monoclinic HfO$_{2}$, Ir$_{\mathrm{Hf}}$ center, net spin 3 μB at charge +2 and 2 μB at charge +1, in a metastable form at charge +1 / DD-r2SCAN (remark: the spin is unsure) / transition level ε(2+/+) measured from the VBM 1.26 eV / transition level ε(2+/+) measured down from the CBM 5.32 eV
ScAl7N8 (Cm), interstitial Ti, an ordered alloy / HSE06 hybrid DFT (remark: a lower state may be missing; less sure for a partly filled d or f shell; a charge may not be stable; the host's gap may be too narrow; this method missed its lab check) / transition level ε(0/3−) measured from the VBM 5.13 eV / transition level ε(0/3−) measured down from the CBM 0.25 eV
rutile SnO2 (P42/mnm), interstitial Au / r2SCAN with HSE06 band edges + a hydrogenic model with r2SCAN's band mass (remark: a lower state may be missing; spin-orbit coupling matters here, and is left out; less sure for a partly filled d or f shell; the host's gap may be too narrow) / transition level ε(+/0) measured from the VBM 2.83 eV / donor ionization energy (+/0) 0.02 eV
beta-Ga$_{2}$O$_{3}$ (C2/m, no. 12), Mn$_{\mathrm{Ga}}$ center, on the Ga site with 6 O neighbours at a mean 2.00 Å, net spin 4 μB at charge 0 and 5 μB at charge -1 / DD-r2SCAN / acceptor ionization energy (0/−) 3.84 eV / transition level ε(0/−) measured down from the CBM 1.70 eV